{"formula": "Ga6TeSe5", "case": "sheet", "xc": "LDA", "remark": "doubtful: it includes the strain energy of another functional's geometry", "energy of mixing from GaSe and GaTe as such sheets [meV/atom]": 5.887}
{"formula": "Cd3Zn3S4Se2", "sg": "P3m1", "case": "Ga substituting for Cd (site 2 of 3), 1 in 9", "xc": "PBEsol", "remark": "doubtful", "substitution energy [eV]": 0.68}
{"formula": "NaFeO2 (sodium ferrite)", "sg": "R-3m, No. 166", "case": "(11-20) face, d_slab = 8.6 Å", "xc": "LDA", "work function [eV]": 3.43}
{"formula": "L12 PtNi3", "case": "(111) face, d_slab = 4.2 Å", "xc": "PBE", "remark": "doubtful", "net magnetic moment [μB per atom]": 0.65}
{"formula": "Mg2SSe", "sg": "P3m1", "case": "(11-20) surface, 8.3 Å film", "xc": "HSE06", "computed smallest direct gap [eV]": 3.965}
{"formula": "cubic indium(III) phosphide", "sg": "F-43m, No. 216", "observed": "longitudinal speed of sound = 5.16 km/s, transverse speed of sound = 3.1 km/s (zincblende, 300 K), Debye temperature = 321 K", "xc": "MACE-MPA-0+D3(BJ) (machine-learned potential)", "longitudinal speed of sound in a polycrystal [km/s]": 4.854, "transverse speed of sound in a polycrystal [km/s]": 2.463, "elastic Debye temperature [K]": 277.6}
{"formula": "ZrTaSnSe4S2", "case": "two-dimensional structure", "xc": "r²SCAN", "density of states within about 0.4 eV of the Fermi level [states/eV per atom]": 0.250}
{"formula": "BiSbTe3", "sg": "R3m, No. 160", "case": "two-dimensional structure, 3L", "xc": "PBE+D3(BJ)", "remark": "doubtful", "ionization potential [eV]": 4.67}